{"formula": "rutile (TiO₂)", "case": "ruthenium substituting for titanium (Ru_Ti), charge +3, spin 1/2, about Cs symmetry, nucleus: Ru with 6 O at 1.74 to 2.13 Å, part of the defect and with the most spin", "xc": "DD-PBE0 on HSE06 geometries", "remark": "transition-metal guests' couplings missed their lab check; the orbital term is left out, and may be large", "isotropic HFCC of ¹⁰¹Ru [MHz]": 62.8, "¹⁰¹Ru uniaxial hyperfine parameter (A∥ − A_iso)/2 [MHz]": 31.4}
{"formula": "4H-SiC", "case": "ruthenium substituting for silicon (Ru_Si), 4H polytype, charge +1, spin 1/2, on the hexagonal site of Si, about C1 symmetry, nucleus: Ru with 4 C at 1.95 to 1.97 Å, part of the defect and with the most spin", "xc": "r²SCAN on HSE06 geometries", "remark": "transition-metal guests' couplings missed their lab check; sensitive to the k-mesh; rough, as it's sensitive to the k-mesh; the orbital term is left out, and may be large", "isotropic HFCC of ¹⁰¹Ru [MHz]": 42.5, "¹⁰¹Ru uniaxial hyperfine parameter (A∥ − A_iso)/2 [MHz]": 23.0}